Calculated properties

α-cristobalite SiO2(101) with 4.9 OCH3 per nm², reaction aniline → NHPh* + H* (by N-H scission, opening one of the surface's Si-O bonds), 1.63 nm² cell
functional: r²SCAN+rVV10
H–O separation at the saddle point for the bond that forms: 1.38 angstrom
N–Si separation at the saddle point for the bond that forms: 1.85 angstrom
d_TS(N–H) of the bond cleaved in the reaction: 1.13 angstrom
d_TS(O–Si) of the bond cleaved in the reaction: 2.35 angstrom
lower limit on the imaginary-mode wavenumber at the TS: 328 cm^-1